Computed values

Compound & Symmetry & System & Theory & Remark & Result \\
\hline
transition state 2 in the aqueous-phase scission of the Ge-Ge bond of Ge(GeH₃)(OH)₂-GeH₃, a cluster model of Ge, by the OH⁻ anion & - & 1 further explicit water, etchant at 1 mol/L, associative path; at this point: Ge-Ge breaks & B3LYP-D4/C-PCM & - & Ge-Ge bond distance (bond to the leaving group) 3.327 Å; abs(ν_imag) 42 1/cm \\
amorphous In-Ga-Zn oxide (In:Ga:Zn = 1:1:2) & - & Ga atom (bonded to 4 O; 3.58 Å from the defect) at interstitial H (charge -1; as H on metal; nearest metals Ga at 1.7 Å, Zn at 2.2 Å, In at 2.2 Å, Zn at 2.8 Å and In at 3.1 Å) & r2SCAN meta-GGA & such values missed their lab check; a learned potential made the glass; usually not the lowest form at this charge & ⁷¹Ga C_Q 16.4 MHz; quadrupole asymmetry parameter η 0.76 \\
ordered Hf₀.₅Zr₀.₅O₂ & Pc & La at the Hf position (LaHf), net spin 3 μB at charge +2 and 2 μB at charge +1 & r2SCAN meta-GGA & the same atoms are lower as another defect; the spin is unsure; one charge would lose its carrier to a band; such values missed their lab check & effective phonon frequency ħΩ for charge state +2 in the +2/+1 configuration coordinate diagram 22 meV; Franck–Condon shift d_FC in charge state +1, from the geometry of charge state +2 0.81 eV; dimensionless Huang–Rhys coupling constant S for the defect relaxing in charge state +1 from its charge +2 geometry 20; effective phonon frequency ħΩ for charge state +1 in the +2/+1 configuration coordinate diagram 31 meV; photoluminescence linewidth at 0 K for recombination of a conduction-band electron with the defect in charge state +2 0.43 eV \\
gas-phase reaction BBr₂I + HI → BBrI₂ + HBr & - & - & ωB97X-D3(BJ) & - & activation entropy ΔS‡ at 298 K and 1 bar for the singlet pathway from isolated reactants -140.3 J/(mol K); zero-point energy correction to the activation enthalpy from separated reactants (singlet pathway) -4.0 kJ/mol \\
amorphous gallium-zinc oxide (1:2 Ga:Zn) & - & Zn atom (bonded to 4 O; 2.80 Å from the defect) at interstitial H (charge +1; as a hydroxyl; nearest metals Zn at 2.5 Å, Zn at 2.5 Å, Zn at 2.5 Å, Zn at 2.8 Å and Zn at 2.8 Å) & r2SCAN meta-GGA & not checked against measurements; a learned potential made the glass; without the cell's charged background, about 0.2 eV higher per unit of positive charge; with the core hole its sign may differ & initial-state ΔBE(Zn 1s) vs. the Zn mean in the defect-free film 0.22 eV; Zn 1s BE shift (initial state only, same atom, defective minus pristine) 0.15 eV \\
bare Al(111) & - & band of the Mo-F stretch of F bonded to Mo (mixed with the Al-F stretch of F bonded to Al and Mo; one mode per cell) at the reacting site after the step MoF6 → MoF5* + F*, 1.1 nm² cell & r²SCAN+rVV10 & not checked against measurements; the product may have lower forms & out-of-plane IR intensity per cell 160 km/mol \\
clean monoclinic HfO₂(-111) slab & - & C atom (bonded to 2 H, C and S) of intact adsorbed BuSH, coverage 0.76 per nm² & HSE06 ΔSCF on r²SCAN+rVV10 geometries & its lab check passed, but had no case like this & C 1s BE (vs. E_vac of the adsorbate-free surface, one-point calibration to experiment) 290.84 eV \\
alpha-quartz SiO2 & P3221 & S on O's site next to interstitial O, charge +1, spin 1/2, about C1 symmetry, nucleus: O with 2 Si at 1.62 Å, 3.07 Å from the atom with the most spin & DD-PBE0 on HSE06 geometries & - & ¹⁷O hyperfine coupling (A_xx + A_yy + A_zz)/3 -12.3 MHz; axial component of the ¹⁷O hyperfine tensor, (A∥ − A_iso)/2 -2.67 MHz; ¹⁷O quadrupolar coupling constant C_Q -5.36 MHz; ∫(ρ↑ − ρ↓) dV over the atom's Voronoi cell 0.021 electrons \\